Calculated properties

With r²SCAN, we obtain for monoclinic barium iridium tin nitride (Ba2Ir2Sn2N) [#12] (remark: metallic, and in good metals electrons carry most of the heat) a B/G of 2.35, a longitudinal speed of sound of 3.26 km s⁻¹, a shear sound velocity of 1.70 km s⁻¹, a mean sound speed of 1.90 km s⁻¹, a Debye temperature (Θ_D) of 191 K and a minimal lattice thermal conductivity (k_min) of 0.42 W m-1 K-1. Calculations on orthorhombic Ba-Ir-In compound BaIr2In5 [#71] with r²SCAN yield a volume of 24.4 Å3/atom. Calculations on orthorhombic perovskite CsCaI3 with r²SCAN+rVV10 shifted to the HSE06 gap yield an E_onset (direct absorption, α = 1/μm) of 5.24 eV, a computed E_onset − E_g of 0.12 eV, an E_onset (direct absorption, α = 10/μm) of 5.44 eV, an α at 589 nm (direct transitions only) of 0.00 per μm and a limiting efficiency of a 0.5-micrometre-thick solar cell based on the direct absorption spectrum of 0.0 %. With r²SCAN+rVV10 shifted to the HSE06 gap, we obtain for rhombohedral rubidium lithium protactinium sulfide (Rb3LiPa3S8) [#166] a long-wavelength index of refraction of 2.21, a high-frequency relative permittivity of 4.87, an index of refraction at 589 nm of 1.93, an optical birefringence (λ → ∞) of 0.255, a birefringence at 589 nm of 0.094 and an E_onset (direct absorption, α = 1/μm) of 1.79 eV. Calculations on monoclinic C12H8N4NiO2 [#14] with r²SCAN+rVV10 yield a shear modulus of 14.8 GPa, an E of 38.1 GPa, a Poisson's ratio (μ) of 0.28, a ρ of 1.81 g/cc, a bulk modulus −V(∂P/∂V) of 16.3 GPa and an A^U of 10. Calculations on monoclinic C3H5F5N2O2V2 [#4] with r²SCAN+rVV10 yield a net spin moment of 0.00 μB/atom. With r²SCAN, we obtain for Ta3Nb3Sn2 [Pmm2] an ε′(633 nm) of 2.4 and an absorptive part ε_2 of the complex permittivity for 633 nm light of 26. With r²SCAN shifted to the HSE06 gap, we obtain for orthorhombic magnesium tin phosphide (MgSnP14) [#62] a long-wavelength index of refraction of 2.97, a high-frequency relative permittivity of 8.82, an index of refraction at 589 nm of 3.36, an optical birefringence (λ → ∞) of 0.353, a birefringence at 589 nm of 0.521 and an E_onset (direct absorption, α = 1/μm) of 2.28 eV.